DFT results

| Crystal | Symmetry | Case | Method | Remark | Result |
|---|---|---|---|---|---|
| monoclinic HfO2 | P21/c | Lu on Hf's site next to Y on Hf's site, charge 0, atom: Lu with 7 O at 2.13 to 2.32 Å, part of the defect | PBEsol ΔSCF on r²SCAN geometries | such values missed their lab check, which had only other elements | Lu 4d BE shift referenced to the lutetium-on-hafnium defect with charge -1 0.49 eV |
| amorphous SiO2 with 4.1 F per nm² | - | etch step (*O)3SiF + H(g) → (*O)2SiHF + *O• (H• breaking the Si-O back bond, from the Si side), at a site where one Si atom starts bonded to F at 1.56, O at 1.61, O at 1.62, O at 1.63 Å, 1.45 nm² cell | transition-state theory on r²SCAN+rVV10 | this method missed its lab check on barriers; one patch of a glass that a learned potential made; one site of one small amorphous model; semilocal DFT tends to lower or remove radicals' barriers; the surface is metastable, as it has a lower form | log10 of the reaction rate per free site (s⁻¹) from the gas at 1 Torr and 25 °C -33.9; log10 of the reaction rate per free site (s⁻¹) from the gas at 1 Torr and 250 °C -17.1; log10 of the reaction rate per free site (s⁻¹) from the gas at 1 Torr and 600 °C -8.3 |